Computed values

orthorhombic HgK2F4 (Fdd2, orthorhombic) was studied in r2SCAN, where its energy of formation equals -2.38 eV per atom.
Within r²SCAN+rVV10 shifted to the HSE06 gap, triclinic C12H28Cl2CuN4O10 (P-1, triclinic) is found to have an onset of direct absorption at 1 per μm of 4.69 eV, a calculated onset above band gap of 1.04 eV, an onset of direct absorption at 10 per μm of 5.25 eV, a direct absorption at 589 nm of 0.00 per μm and an efficiency of an ideal solar cell 0.5 μm thick by direct absorption of 0.0 %.
Within r2SCAN, orthorhombic BaPF (Cmcm, orthorhombic) is found to have a reflectance (450 nm) of 13 %, a reflectance (550 nm) of 36 %, a reflectance (633 nm) of 38 % and a reflectance (650 nm) of 38 %.
triclinic Tl2Mn(H2P2O7)2·2H2O (P-1, triclinic) was studied in r²SCAN+U, where its bulk over shear modulus equals 2.14, its longitudinal sound speed equals 3.17 km/s, its transverse sound speed equals 1.70 km/s, its mean sound speed equals 1.90 km/s, its Debye temperature equals 245 K and its minimum lattice thermal conductivity equals 0.69 W/(m K).
tetragonal Ga8Ni4Sr (I4/mmm, tetragonal) was studied in r2SCAN, where its unscreened plasma energy of free electrons equals 4.17 eV, its least unscreened plasma energy over polarisations equals 3.44 eV, its lowest plasmon equals 14.80 eV, its plasmonic quality −ε1/ε2 at 633 nm equals 0.03, its sunlight absorbed by an opaque piece equals 40 % and its daylight through a 10 nm film equals 24 %.
Within r²SCAN+rVV10, monoclinic PbCs2I4 (C2/m, monoclinic) is found to have an electron mass (along b) of 0.23 m_e, an electron mass (along a) of 1.1 m_e and an electron mass (normal to the ab plane) of 43 m_e.
tetragonal AlPt5Fe4 (P4/mmm, tetragonal) was studied in r2SCAN, where its states at the Fermi level per eV per atom of its element (Fe 3d) equals 0.75, its states at the Fermi level per eV per atom of its element (Pt 5d) equals 0.19 and its states at the Fermi level per eV per atom of its element (Al 3p) equals 0.16.
Within r²SCAN+U, inverse trirutile Cr2WO6 (P42/mnm) is found to have an electron mass (in the ab plane) of 1.2 m_e and an electron mass (along c) of 1.3 m_e.
orthorhombic Pt2Ni3Fe3 (Pmmm, orthorhombic) was studied in r2SCAN, where its mean Bader basin volume (Fe) equals 10.3 Å³, its mean Bader basin volume (Ni) equals 11.0 Å³ and its mean Bader basin volume (Pt) equals 17.9 Å³.
monoclinic TiMnLaSrO6 (P2/c, monoclinic) was studied in r²SCAN+U, where its volume equals 12.0 Å³ per atom.
ZrMnCoP2 (I-4m2) was studied in r2SCAN, where its states at the Fermi level equals 0.48 per eV per atom.
hexagonal Ir3ErB2 (P6/mmm, hexagonal) was studied in r2SCAN, where its resistivity times mean free path along worst axis equals 25.7 ×10⁻¹⁶ Ω m².
Within r2SCAN, monoclinic Rh2PbNa2O6 (C2/m, monoclinic) is found to have a hole mass (at 4° from a) of 2.3 m_e, a hole mass (along b) of 4.5 m_e and a hole mass (at 4° from the normal to the ab plane) of 15 m_e.
tetragonal Os2SrLi2O7 (I4/mmm, tetragonal) was studied in r2SCAN, where its Neel temperature equals 581 K.
Within r²SCAN with spin–orbit coupling, Rb7NbAs4 (Pmn21) is found to have a valence spin splitting of 6 meV, a valence spin splitting coefficient α of 0.13 eV Å and a conduction spin splitting of 13 meV.
Within r2SCAN, CuZnRhF6 (P42nm) is found to have a field gradient Vzz (Cu) of -1.81 ×10²¹ V/m², a field gradient's asymmetry (Cu) of 0.99, a quadrupole coupling size (Cu) of 9.62 MHz, a highest NQR line (Cu) of 5.54 MHz, a field gradient Vzz (Zn) of 2.18 ×10²¹ V/m² and a field gradient's asymmetry (Zn) of 0.45.
Within r2SCAN, tetragonal AlZn3 (P4/mmm, tetragonal) is found to have a permittivity at 633 nm (ε1) of -25 and a permittivity at 633 nm (ε2) of 11.
Within r2SCAN, rhombohedral Cu4SiP10 (R3m, rhombohedral) is found to have a bulk modulus of 86 GPa.
Within r2SCAN, tetragonal Mg5Y4Ca (P4/mmm, tetragonal) is found to have a nearest neighbours (Y–Mg) of 3.30 Å and a nearest neighbours (Ca–Mg) of 3.43 Å.
tetragonal ZrAg4F10 (I4/m, tetragonal) was studied in r2SCAN, where its shear modulus equals 16.2 GPa, its Young's modulus equals 45.7 GPa, its Poisson ratio equals 0.41, its density equals 5.88 g/cm³, its hydrostatic bulk modulus equals 86.7 GPa and its universal anisotropy index equals 2.0.
monoclinic Fe4Cu2CaBa4F28 (C2, monoclinic) was studied in r²SCAN+U, where its bulk over shear modulus equals 2.43, its longitudinal sound speed equals 3.91 km/s, its transverse sound speed equals 2.02 km/s, its mean sound speed equals 2.26 km/s, its Debye temperature equals 279 K and its minimum lattice thermal conductivity equals 0.76 W/(m K).
Within r²SCAN+U, SrCo(CO3)2 (P-1) is found to have an elastic constant (C45) of -0.2 GPa, an elastic constant (C46) of -15.4 GPa and an elastic constant (C56) of -18.5 GPa.
Within r2SCAN, La2NiGe3 (Fmmm) is found to have an interband ε2 (0.5 eV) of 26, an interband ε2 (0.75 eV) of 18, an interband ε2 (1 eV) of 18, an interband ε2 (1.25 eV) of 22, an interband ε2 (1.5 eV) of 28 and an interband ε2 (2 eV) of 19.
Within r2SCAN, orthorhombic NbSbO4 (Pnna, orthorhombic) is found to have an electron mass (along a) of 1.6 m_e, an electron mass (along b) of 1.8 m_e and an electron mass (along c) of 2.4 m_e.
rhombohedral TaHgS2 (R-3m, rhombohedral) was studied in r²SCAN+rVV10, where its absorption of a small sphere in water (400 to 700 nm) equals 20 μm²/μm³ and its absorption of a small sphere in water (700 to 1350 nm) equals 6.4 μm²/μm³.
Within r2SCAN, monoclinic YErO2Te (P2_1/m, monoclinic) is found to have a field gradient Vzz (Y) of 6.04 ×10²¹ V/m², a field gradient's asymmetry (Y) of 0.26, a field gradient Vzz (Te) of 5.04 ×10²¹ V/m² and a field gradient's asymmetry (Te) of 0.76.
YPd4CuIn2 (R-3m) was studied in r2SCAN, where its mean Bader charge (Y) equals 1.73 e, its mean Bader charge (Pd) equals -0.72 e, its mean Bader charge (Cu) equals 0.19 e and its mean Bader charge (In) equals 0.48 e.
Within r2SCAN, monoclinic AlGaPd2 (P2_1, monoclinic) is found to have an electrons per atom (filled shells, Al 3p) of 2.1 and a band centre from the Fermi level (filled shells, Al 3p) of -3.97 eV.
Within r2SCAN, tetragonal GaRh4Ni4 (I4/mmm, tetragonal) is found to have a states at the Fermi level per eV per atom of its element (Ni 3d) of 1.32, a states at the Fermi level per eV per atom of its element (Rh 4d) of 1.29, a states at the Fermi level per eV per atom of its element (Ga 4s) of 0.082 and a states at the Fermi level per eV per atom of its element (Ga 4p) of 0.17.
orthorhombic GaIn2Sr6 (Fmmm, orthorhombic) was studied in r2SCAN, where its interband ε2 (0.5 eV) equals 49, its interband ε2 (0.75 eV) equals 39, its interband ε2 (1 eV) equals 25, its interband ε2 (1.25 eV) equals 17, its interband ε2 (1.5 eV) equals 12 and its interband ε2 (2 eV) equals 6.2.
monoclinic La3Te2S (C2/m, monoclinic) was studied in r²SCAN+rVV10, where its mean Bader basin volume (La) equals 24.3 Å³, its mean Bader basin volume (Te) equals 41.4 Å³ and its mean Bader basin volume (S) equals 29.3 Å³.
Zr6VBi2 (P-62m) was studied in r2SCAN, where its largest spin moment within a sphere equals 1.30 μB.